DFT results

formula  symmetry  system  method  remark  smallest-magnitude principal component of A(²⁷Al) [MHz]  ²⁷Al principal hyperfine constant Aii (middle in magnitude) [MHz]  largest-magnitude principal value of the ²⁷Al hyperfine tensor [MHz]
wurtzite AlN  P63mc  Si on Al's site next to Y on Al's site, charge 0, spin 1/2, about C1 symmetry, nucleus: Al with 4 N at 1.88 to 1.90 Å, 3.12 Å from the atom with the most spin  HSE06  the isotropic part lacks core polarization  52.4  52.6  60.3